Task: estimate the r2SCAN, for its lowest face result for trigonal O6 Sc2 Te1 (P321).
Answer: specific surface energy 1.31 J m⁻²